DFT results

1T-zirconium(IV) telluride, Ti_Zr center, 1 in 9; rev-vdW-DF2; D(E) averaged from about 0.4 eV below to about 0.4 eV above E_F 0.369 states/eV per atom
iron monoarsenide, thin (001)-oriented layer, about 9 Å thick, with Sb for the outermost As; DFT (PBEsol); net spin moment 0.71 Bohr magnetons per atom
CuAu4(101) surface (space group I4/mmm), 8.5 Å film; DFT (LDA) (remark: doubtful: it includes the strain energy of another functional's geometry); surface energy σ 1.82 J/m²; vs expt.: Cu0.2Au0.8 (alloy): mean surface energy = 1.14 J/m² (1123 K)
UPS(100) surface (space group P4/nmm), 3.7 Å film; DFT (PBEsol); WF 4.40 eV
MnAgO2 (space group C2/m), V_Mn^× center, 36-atom cell; optB88-vdW (remark: not the ground state; doubtful: the moment doesn't fit the electron count, so bands are partly filled on this k-mesh); calculated E_LUMO − E_HOMO 0.000 eV
Hf4CN3(10-10) surface (space group P-3m1), 10.9 Å film; DFT (r2SCAN); average nearest-neighbor distance ⟨d_NN⟩ 2.221 Å; extent of the slab's atomic coordinates along the surface normal 9.716 Å; smallest interatomic separation 2.163 Å
CuMo4Nb5(110) surface (space group P4/mmm), 9.1 Å film; r²SCAN+SOC; D(E) averaged from about 0.2 eV below to about 0.2 eV above E_F 0.902 states/eV per atom
In2Y6C(111) surface (space group Fm-3m), 22.4 Å film; DFT (PBEsol); D(E) averaged from about 0.2 eV below to about 0.2 eV above E_F 0.747 states/eV per atom
In6AlAs6Sb (space group R3m); DFT (PBEsol); formation energy per atom -0.18 eV/atom
HgZnSe2 (space group I-42d), In substituting for Hg, 1 in 10; PET-OMat-S (machine-learned potential); substitution energy E_sub -0.64 eV
Ga4PdSc5 (space group P4/mmm); PET-OMAD-S (machine-learned potential); V/N 18.0 Å3/atom
Ni3Mn (space group P6_3/mmc), Co_Mn center, 1 in 6; DFT (r2SCAN); D(E) averaged from about 0.4 eV below to about 0.4 eV above E_F 0.681 states/eV per atom; spin polarisation of the electronic states near the Fermi level -49.52 %; total magnetization of the cell 32.63 μ_B; highest spin moment of any atom 3.647 μ_B
MoTlOCl4 (space group C2); DFT (LDA) (remark: doubtful); net spin moment 0.09 Bohr magnetons per atom
Al3GaP3As(11-20) surface (space group P3m1), 5.8 Å film; hybrid DFT (HSE06); E_vac − E_VBM 6.13 eV
Ga2AgRhLa (space group Cmme); r²SCAN+SOC; D(E) averaged from about 0.4 eV below to about 0.4 eV above E_F 0.505 states/eV per atom
CaPd3Au2 (space group P6/mmm), Sr substituting for Ca, 1 in 6; DFT (r2SCAN); D(E) averaged from about 0.4 eV below to about 0.4 eV above E_F 0.515 states/eV per atom
Pd2PtGe4(11-20) surface (space group R-3m), 7.9 Å film; DFT (r2SCAN); surface energy σ 1.01 J/m²
Sn2CuNiPd4 (space group Pmmm), Pt_Pd center (site 1 of 3), 6.25% Pt; DFT (r2SCAN); a-axis length 3.892 Å; lattice parameter b 4.027 Å; unit-cell parameter c 7.717 Å; average bond length at the dopant site (12 nearest neighbors) 2.778 Å; change in average atomic volume 0.070 %
niobium gallium carbide MAX phase (space group P6_3/mmc), Fe_Ga center, 12.5% Fe; rev-vdW-DF2; D(E) averaged from about 0.4 eV below to about 0.4 eV above E_F 0.430 states/eV per atom; spin polarisation of the electronic states near the Fermi level -2.99 %; highest spin moment of any atom 2.520 μ_B
BiSn3Au6 (space group Cmc2_1); DFT (PBEsol); D(E) averaged from about 0.4 eV below to about 0.4 eV above E_F 0.353 states/eV per atom
SrCaSeS3 (space group Aem2); WC (remark: doubtful: it includes the strain energy of another functional's geometry); formation energy referenced to the P4/nbm phases of SrCaSe4 and SrCaS4 12.84 meV per atom
Cu3GeO4 (space group Pmn2_1); MACE-MPA-0 (machine-learned potential); V/N 12.0 Å3/atom
Al2Sc6O (space group Fm-3m), C_O center, 1 in 4; HSE12; D(E) averaged from about 0.4 eV below to about 0.4 eV above E_F 0.713 states/eV per atom
NiPdGe2 (space group P2_1/m), Ga_Ge center (8-fold site), 25% Ga; vdW-DF-cx; D(E) averaged from about 0.4 eV below to about 0.4 eV above E_F 0.302 states/eV per atom